Simulation summary

Task: estimate the r2SCAN meta-GGA result for a F-on-O substitution in cubic scandium sesquioxide (net spin moment: 1 μB for charge 0, 0 μB for charge -1) (remark: one charge would lose its carrier to a band).
Answer: ΔQ in the one-dimensional configuration coordinate diagram (0/-1) 1.70 amu^½ Å and max. atomic displacement, 0/-1 0.12 angstrom

Q: What does r2SCAN+rVV10 give for a shorted capacitor of tetragonal (P4mm) KNbO3 (001) between NbO2-ended SrNbO3(001) electrodes (17 cation planes thick, ending in KO, cubic perovskite SrNbO3 strained to fit the film, started as one domain, polarity named as it started, planes counted from the interface that the polarization points away from) (remark: not checked against measurements; the film split into two opposed domains, so its polarization and field are only means)?
A: The polar cation–anion offset (out of plane, cation plane no. 7) is 0.07 angstrom, the polar cation–anion offset (out of plane, cation plane no. 8) is 0.08 angstrom, the polar cation–anion offset (out of plane, cation plane no. 9) is 0.03 angstrom, the polar cation–anion offset (out of plane, cation plane no. 10) is 0.00 angstrom, the polar cation–anion offset (out of plane, cation plane no. 11) is -0.03 angstrom and the polar cation–anion offset (out of plane, cation plane no. 12) is -0.08 angstrom.

Task: estimate the r2SCAN meta-GGA result for an In atom (bonded to 6 O; to 5 O without the defect; 3.83 Å from the defect) at an O vacancy (charge +2; the missing O was bonded to 2 In and 1 Ga; nearest metals Ga at 2.1 Å, In at 2.4 Å, In at 2.4 Å, Zn at 2.9 Å and In at 3.5 Å) in amorphous In-Ga-Zn oxide (In:Ga:Zn = 10:1:1) (remark: such values missed their lab check, which had only other elements; a learned potential made the glass).
Answer: indium-115 quadrupolar coupling C_Q 300 MHz and quadrupolar asymmetry parameter ηQ 0.74

Task: estimate the RPBE on r2SCAN geometries result for amorphous NbN with one Nb atom replaced by Bi (mean of the per-site values) (remark: not checked against measurements; a learned potential made the glass).
Answer: site-substitution energy against elemental bulk Bi and Nb 4.53 eV